{"formula": "aqueous conversion of [Mg(C2O4)(H2O)4] (octahedral, singlet, ligand bound by 2 carboxyl O) to [Mg(C2O4)(H2O)5] (octahedral, singlet, ligand bound by 1 carboxyl O)", "case": "balanced by liquid water; ligand, in any protonation state: oxalate", "xc": "r²SCAN-D4/SMD//B3LYP-D4 with no outer waters", "remark": "not checked against measurements", "standard Gibbs free energy change at 25 °C [kJ mol⁻¹]": 26.6}
{"formula": "aqueous conversion of [Zr(C6H5O7)(OH)(H2O)4] (square antiprismatic, singlet, ligand bound by 1 alcohol O and 2 carboxyl O, protonated at carboxyl O) to [Zr(C6H6O7)(OH)2(H2O)] (octahedral, singlet, ligand bound by 1 alcohol OH and 2 carboxyl O, protonated at carboxyl O and coordinated alcohol O)", "case": "balanced by liquid water; ligand, in any protonation state: citrate", "xc": "r²SCAN-D4/SMD//B3LYP-D4 with no outer waters", "remark": "not checked against measurements", "standard Gibbs free energy change at 25 °C [kJ mol⁻¹]": -1.8}
{"formula": "aqueous conversion of C6H8NO6⁻ (singlet, protonated at amine N and carboxyl O) to C6H8NO6⁻ (singlet, closed by a hydrogen bond from an acidic OH to another of its oxygens, protonated at amine N and carboxyl O)", "case": "ligand, in any protonation state: nitrilotriacetate", "xc": "LC-ωPBE-D3(BJ)/SMD//B3LYP-D4 with no outer waters", "remark": "not checked against measurements", "standard Gibbs free energy change at 25 °C [kJ mol⁻¹]": 3.1}
{"formula": "aqueous conversion of [Fe(C2H6O2)(H2O)4]³⁺ (octahedral, sextet, ligand bound by 2 alcohol OH, protonated at coordinated alcohol O ×2) to [Fe(C2H6O2)(H2O)6]³⁺ (pentagonal bipyramidal, sextet, ligand bound by 1 alcohol OH, protonated at alcohol O and coordinated alcohol O)", "case": "balanced by liquid water; ligand, in any protonation state: ethylene glycol", "xc": "LC-ωPBE-D3(BJ)/SMD//B3LYP-D4 with no outer waters", "remark": "not checked against measurements", "standard Gibbs free energy change at 25 °C [kJ mol⁻¹]": 43.3}
{"formula": "aqueous conversion of [Cd(C2H3O2)(H2O)6]⁺ (pentagonal bipyramidal, singlet, ligand bound by 1 carboxyl O) to [Cd(C2H3O2)(H2O)5]⁺ (octahedral, singlet, ligand bound by 1 carboxyl O)", "case": "balanced by liquid water; ligand, in any protonation state: acetate", "xc": "ωB97M-V/SMD//B3LYP-D4 with no outer waters", "remark": "not checked against measurements", "standard Gibbs free energy change at 25 °C [kJ mol⁻¹]": -12.8}
{"formula": "aqueous conversion of [PbF(H2O)3]⁺ (distorted seesaw, singlet) to [PbF(H2O)4]⁺ (square pyramidal, singlet)", "case": "balanced by liquid water", "xc": "PBE0-D3(BJ)/SMD//B3LYP-D4 with no outer waters", "remark": "not checked against measurements", "standard Gibbs free energy change at 25 °C [kJ mol⁻¹]": 9.4}
{"formula": "the aqueous conversion of [Zn(C3H6NO2)(H2O)4]⁺ (octahedral, singlet, ligand bound by 1 amine N and 1 carboxyl O) to [Zn(C3H6NO2)(H2O)3]⁺ (trigonal bipyramidal, singlet, ligand bound by 1 amine N and 1 carboxyl O)", "case": "balanced by liquid water; ligand, in any protonation state: β-alaninate", "xc": "PBE0-D3(BJ)/SMD//B3LYP-D4 with no outer waters", "remark": "not checked against measurements", "standard Gibbs free energy change at 25 °C [kJ mol⁻¹]": 3.4}
{"formula": "aqueous conversion of [GaCl3(H2O)] (tetrahedral, singlet) to [GaCl3(H2O)3] (octahedral, singlet)", "case": "balanced by liquid water", "xc": "PBE0-D3(BJ)/SMD//B3LYP-D4 with no outer waters", "remark": "not checked against measurements", "standard Gibbs free energy change at 25 °C [kJ mol⁻¹]": 31.4}
{"formula": "aqueous conversion of [CoCl2(H2O)4] (octahedral, quartet) to [CoCl2(H2O)3] (trigonal bipyramidal, quartet)", "case": "balanced by liquid water", "xc": "r²SCAN-D4/SMD//B3LYP-D4 with no outer waters", "remark": "not checked against measurements", "standard Gibbs free energy change at 25 °C [kJ mol⁻¹]": -4.3}
{"formula": "the aqueous conversion of [La(C2H6O7P2)(H2O)6]⁺ (square antiprismatic, singlet, ligand bound by 2 phosphoryl O, protonated at alcohol O and phosphoryl O ×2) to [La(C2H6O7P2)(H2O)5]⁺ (capped octahedral, singlet, ligand bound by 2 phosphoryl O, protonated at alcohol O and phosphoryl O ×2)", "case": "balanced by liquid water; ligand, in any protonation state: 1-hydroxyethane-1,1-diphosphonate", "xc": "ωB97M-V/SMD//B3LYP-D4 with no outer waters", "remark": "not checked against measurements", "standard Gibbs free energy change at 25 °C [kJ mol⁻¹]": 0.6}
{"formula": "aqueous conversion of [Hf(C2H4NO2)(OH)3(H2O)2] (distorted pentagonal bipyramidal, singlet, ligand bound by 1 O on N and 1 carbonyl O, protonated at amide N) to [Hf(C2H4NO2)(OH)3(H2O)] (octahedral, singlet, ligand bound by 1 O on N and 1 carbonyl O, protonated at amide N)", "case": "balanced by liquid water; ligand, in any protonation state: acetohydroxamate", "xc": "ωB97M-V/SMD//B3LYP-D4 with no outer waters", "remark": "not checked against measurements", "standard Gibbs free energy change at 25 °C [kJ mol⁻¹]": -20.2}
{"formula": "aqueous conversion of [Hg(C2H3N3)(H2O)5]²⁺ (octahedral, singlet, ligand bound by 1 ring N, protonated at ring N) to [Hg(C2H3N3)(H2O)4]²⁺ (trigonal bipyramidal, singlet, ligand bound by 1 ring N, protonated at ring N)", "case": "balanced by liquid water; ligand, in any protonation state: 1,2,4-triazole", "xc": "LC-ωPBE-D3(BJ)/SMD//B3LYP-D4 with no outer waters", "remark": "not checked against measurements", "standard Gibbs free energy change at 25 °C [kJ mol⁻¹]": -5.4}